Simulation summary

| Formula | Symmetry | Case | Method | Mean atomic volume [Å³/atom] |
|---|---|---|---|---|
| Ti4O5 | I4/m | +1% biaxial strain in the (001) plane | r²SCAN | 10.2 |
| Sr4PBiSe | I4mm | - | GGA-PBEsol | 36.2 |